Calculated properties

transition-state theory on HSE06-D3(BJ)//r2SCAN+rVV10 with a ωB97M-V cluster correction run on β-Si₃N₄(0001) with respective NH₂ and NH surface densities of 6.0 and 6.0 nm⁻², reaction N-H* + AlH3(NEtMe2) → N-AlH2(NEtMe2)* + H2 (first ligand exchange), in-plane supercell area of 1.50 nm² (remark: r2SCAN+rVV10 missed its lab check on barriers) finished: log10(k/s⁻¹) from the adsorbed state at 100 °C = -1.1, log10(k/s⁻¹) from the adsorbed state at 200 °C = 1.9, log10(k/s⁻¹) from the adsorbed state at 300 °C = 3.8, log10(k/s⁻¹) from the adsorbed state at 400 °C = 5.2
harmonic transition-state theory on rev-vdW-DF2 run on reaction Si2Cl6* → 2 SiCl3* on Co/Si-terminated CoSi(100) precovered with 2.6 acac per nm², 1.56 nm² cell, acac: acetylacetonate (remark: this method missed its lab check on clean surfaces' barriers; a lower path, on which other bonds change too, may exist; may be too fast, as any rise to the separated fragments isn't counted) finished: log10 of the rate constant of the forward reaction in s⁻¹ at 200 °C = -11.9, log10 of the rate constant of the forward reaction in s⁻¹ at 300 °C = -7.8, log10 of the rate constant of the forward reaction in s⁻¹ at 400 °C = -4.9, decadic logarithm of the reactive sticking coefficient at 300 °C in the absence of blocking by the layer = -20.6
HSE06 on r2SCAN+rVV10 geometries run on AbC AbC-stacked parallel MgCl₂-on-ZrS₂ heterobilayer, stacking sequence read from the bottom up, capital letters denote anions, lattice-matched by strain (remark: not checked against measurements) finished: valence-band maximum (VBM) at Γ vs. vacuum above the slab = -7.003 eV, VBM weight on layer 1 from the bottom = 100 %, VBM weight on layer 2 from the bottom = 0.00 %, E_CBM(M) − E_vac (top side) = -5.061 eV, fraction of the CBM state localized on layer 1 from the bottom = 100 %, fraction of the CBM state localized on layer 2 from the bottom = 0.00 %
DFT-r2SCAN run on amorphous In-Ga-Zn-O (In:Ga:Zn = 4:1:1), O atom (bonded to 4 In; 2.77 Å from the defect) at interstitial H (charge -1; as a hydroxyl; nearest metals In at 2.5 Å, In at 2.7 Å, In at 2.8 Å, In at 3.2 Å and In at 3.3 Å) (remark: not checked against measurements; a learned potential made the glass; metals trap two of the electrons, and in HSE06 such forms are almost never as stable as charge +1; includes a lasting rearrangement of the glass; without the cell's charged background, about 0.2 eV higher per unit of positive charge; with the core hole its sign may differ) finished: initial-state oxygen 1s core-electron binding energy minus its mean value in the film without defects = 0.14 eV, initial-state ΔBE(O 1s) vs. the same atom without the defect = -0.17 eV
ωB97X-D3(BJ) run on gas-phase reaction HfCp2Cl2 + cyclo[OSiH2OSiH2] → Hf(OSiH2OSiH2(cyclo[CHCHCHCHCH]))CpCl2, second reactant: a molecular model of a siloxane ring of two Si; surface modeled: silica finished: Hf–C interatomic distance for the bond that reacts in the first reactant = 2.48 Å, first-reactant Mayer bond order for the Hf–C bond that undergoes reaction = 1.80, q(Hf) (Hirshfeld, reactant 1) = 0.51 e, d(Si–O) of the reacting bond in the second reactant = 1.68 Å, second-reactant Mayer bond order for the Si–O bond that undergoes reaction = 1.06, net atomic charge of the reacting Si in reactant 2 by Hirshfeld partitioning = 0.5 e
CCSD(T)//ωB97X-D3(BJ) run on gas-phase dissociative ionization e⁻ + GaMe2(OAc) → GaMe2⁺ + OAc + 2 e⁻ (remark: not checked against measurements) finished: thermochemical threshold Eth(0 K) = 11.13 eV
transition-state theory on r2SCAN+rVV10 run on single Mn adatom at a close-packed step on the Au(100) surface (remark: this method missed its lab check on barriers) finished: edge-diffusion jump rate per path along the base of the step at 25 °C = 11000 s⁻¹, edge-diffusion jump rate per path along the base of the step at 100 °C = 570000 s⁻¹, edge-diffusion jump rate per path along the base of the step at 250 °C = 5.4e+07 s⁻¹, edge-diffusion jump rate per path along the base of the step at 400 °C = 6.7e+08 s⁻¹
PBEsol ΔSCF on r2SCAN+rVV10 geometries run on bare cubic TaN(100), distorted, surface Ta atom (bonded to 5 N, and to N of the adsorbate; 0.5 Å below the adsorbate-free surface's top heavy atom; one of 3 alike) beside intact adsorbed benzotriazole, coverage 0.65 per nm² (remark: its lab check passed, but had no case like this; the thin slab distorts; the surface is metastable, as it has a lower form; the slab is probably too thin, so it may be 0.4 eV off) finished: Ta 4f7/2 binding energy shift relative to the substrate peak = -0.16 eV
DFT-r2SCAN run on amorphous In-Ga-Zn-O (In:Ga:Zn = 1:1:4), In atom (with a share of the trapped electrons; neighbours O at 2.17, 2.28, 2.29 and 2.44 Å; H at 2.02 Å; nearest metal In at 2.80 Å; 2.02 Å from the defect) at an O vacancy with one H 3.6 Å away (charge -1; as H on metal; the missing O was bonded to 2 In and 2 Zn; the metals nearest to the vacant site are In at 1.8 Å, In at 2.1 Å, Zn at 2.3 Å, Zn at 2.4 Å and In at 3.5 Å) (remark: a learned potential made the glass; it may ionize in a larger cell; metals trap two of the electrons, and in HSE06 such forms are almost never as stable as charge +1) finished: ns(defect) − ns(no defect) within the same atom's sphere = 0.09
rev-vdW-DF2 run on bare Ir(111), ordered monolayer of the sulfonic acid C6H6O3S (R-SO3H → RSO3* + ½ H2, R = phenyl), 5.24 molecules per nm², 2 per cell finished: average number of bonds to the surface = 3 per molecule, bond length ⟨r(O_mol–Ir_surf)⟩ = 2.25 Å
HSE06 on r2SCAN geometries run on amorphous In-Ga-Zn oxide (In:Ga:Zn = 1:2:1), O atom (bonded to 2 In and 1 Ga at 1.85 to 2.18 Å), defect-free, quenched sample 5 (remark: such values missed their lab check; a learned potential made the glass) finished: C_Q(¹⁷O) = 2.84 MHz
transition-state theory on PBEsol run on lone In adatom at a square-microfaceted A step on Pd(111) (remark: the same calculation in r2SCAN+rVV10 missed its lab check on barriers) finished: terrace hopping rate per path at 25 °C = 3.6e+10 s⁻¹
DFT-r2SCAN run on Mo at the Σ5 (210)[001] symmetric tilt grain boundary in fcc Cu, dopant on Cu site, 3.5 dopant atoms/nm² finished: closest Mo-Cu approach = 2.62 Å, Bader partial charge on the Mo solute = 0.64 e, normal expansion relative to the clean grain boundary = 0.11 Å
DFT-HSE06 run on diamond (carbon), substitutional iridium, net spin moment: 0 μB for charge +1, 1 μB for charge 0 (remark: such values missed their lab check) finished: emission linewidth at 0 K for electron capture by the +1 charge state = 0.20 eV, 0 K emission peak width (FWHM) for capture of a VBM hole by the 0 charge state = 0.23 eV
r2SCAN on r2SCAN+rVV10 geometries run on clean RuAl(110), intact adsorbed EtNH2, coverage 1.00 × 10¹⁴ cm⁻² finished: electron work function (EWF) with adsorbate = 3.65 eV
r2SCAN+rVV10 run on initially bare amorphous InGaZnO₄ surface at an adsorbed HCl coverage of 3.4 nm⁻², removal of one surface atom as ZnCl2(g), surface area of 1.16 nm² per cell (remark: not checked against measurements; a rebuilt layer, which a real surface needn't reach; an upper bound; one patch of a glass that a learned potential made) finished: energy cost of removal at the easiest site found, with any ligands abstracted from the surface = 4.11 eV
HSE06 ΔSCF run on all-amorphous Hf₀.₅Zr₀.₅O₂-on-SiO₂ stack, O atom (bonded to 2 Zr at 2.05 to 2.15 Å and 1 Hf at 2.21 Å; 1.5 Å from the defect's centre; 3.2 Å into the amorphous Hf0.5Zr0.5O2 from the interface) at an O vacancy (charge +2; 2.7 Å into the amorphous Hf0.5Zr0.5O2 from the interface) in a stack (remark: atoms' shifts narrowly missed their lab check; one small model of the interface; includes a wider rearrangement of the stack; atoms move off their sites) finished: O 1s binding energy shift relative to the average inside the defect-free amorphous Hf₀.₅Zr₀.₅O₂ = 0.46 eV
LDA on r2SCAN+rVV10 geometries run on a free-standing (100) film of 5 cation layers cut from tetragonal (P42/nmc) ZrO2, indexed on a 3.6 × 3.6 × 5.2 Å cell, bare (remark: not checked against measurements; it may have no barrier to the lower form; only metastable) finished: surface energy per unit area (mean of both faces) = 1.74 J m-2, relative energy ΔE referenced to monoclinic P21/c bulk = 867.7 meV per cation, vacuum-level difference ΔE_vac between the two sides (absolute value) = 0.00 eV
PBEsol (partly with r2SCAN force constants) + T-matrix and Boltzmann transport run on zinc-blende GaAs [F-43m], Cr on Ga's site, neutral, 3 unpaired electrons, 1e20 defects/cm³ (remark: the same calculation in r2SCAN missed its lab check; leaves out scattering by the defect's spin or reorientation; rough, as its electronic state depends on the k-points) finished: ⟨τph-def⁻¹⟩ at 0.5 THz = 3.0 ns⁻¹, ⟨τph-def⁻¹⟩ at 1 THz = 420 ns⁻¹, ⟨τph-def⁻¹⟩ at 1.5 THz = 58 ns⁻¹, ⟨τph-def⁻¹⟩ at 2 THz = 45 ns⁻¹, ⟨τph-def⁻¹⟩ at 3 THz = 42 ns⁻¹, ⟨τph-def⁻¹⟩ at 4 THz = 8.1 ns⁻¹
HSE06 on r2SCAN geometries run on amorphous In-Ga-Zn oxide (In:Ga:Zn = 1:3:6), Zn atom (with a share of the trapped electrons; neighbours O at 1.90, 1.99 and 2.07 Å; nearest metal Ga at 2.38 Å; 4.61 Å from the defect) at an O vacancy holding one H (charge -1; as H on metal; the missing O was bonded to 2 Ga and 1 Zn; nearest metals Ga at 1.7 Å, Zn at 1.9 Å, Ga at 2.5 Å, Zn at 3.2 Å and Ga at 3.3 Å) (remark: such values missed their lab check; a learned potential made the glass; it may ionize in a larger cell; metals trap two of the electrons, and in HSE06 such forms are almost never as stable as charge +1) finished: ⁶⁷Zn quadrupolar coupling constant C_Q = -25.9 MHz, asymmetry ηQ of the quadrupole coupling tensor = 0.38
r2SCAN+rVV10 run on short-circuited TiB₂(0001)/Zn₀.₆₇Mg₀.₃₃O(0001)/TiB₂(0001) capacitor with a wurtzite film and Ti-terminated electrodes, 8 cation planes thick, ordered alloy with zigzag chains of the rarer cation, AlB2-type TiB2 strained to fit the film, single domain, planes counted from the interface that the polarization points away from (remark: not checked against measurements; the electrode is strained by up to 7.3%; an interface reacted) finished: layer-averaged cation Bader charge (cation layer 7) = 1.02 e, layer-averaged cation Bader charge (cation layer 8) = 0.52 e
HSE06 on r2SCAN geometries run on amorphous InZnO_x (In/Zn = 1/3), Zn atom (bonded to 4 O; 2.83 Å from the defect) at an O vacancy (charge +2; the missing O was bonded to 1 In and 2 Zn; nearest metals Zn at 2.2 Å, In at 2.2 Å, Zn at 2.2 Å, Zn at 2.5 Å and Zn at 2.8 Å) (remark: such values missed their lab check; a learned potential made the glass) finished: ⁶⁷Zn quadrupolar coupling constant C_Q = 14.7 MHz
r2SCAN with half a core hole run on amorphous Ga-Zn oxide (Ga:Zn = 1:5), O atom (neighbours Ga at 1.88 Å (which has 4 O), Zn at 1.91 Å (4 O), Zn at 2.04 Å (5 O), Zn at 2.12 Å (5 O)), defect-free, quenched sample 3, 1 eV broadening, energy scale calibrated to ZnO's measured peak (remark: not checked against measurements; a learned potential made the glass) finished: σ_peak of the O K-edge absorption (single peak) = 1.16 Mb
transition-state theory on r2SCAN+rVV10 run on amorphous Y2O3, reaction Y-O + NH3 → Y-NH2 + H-O of one molecule with one Y-O bond, at one 2.33 Å bond picked for a low product, with the attacked Y bonded to 7 O, and the leaving O to 4 Y at angles of 103°, 132° and 139° to the bond (remark: not checked against measurements; a learned potential made the glass; other bonds change too; may be several orders of magnitude too high; the search is unsure in glasses with a metal; includes a lasting rearrangement of the glass; no tunnelling or back reaction) finished: log₁₀ of the pseudo-first-order rate constant per bond in s⁻¹, in equilibrium with gas at 1 bar and 25 °C = -2.4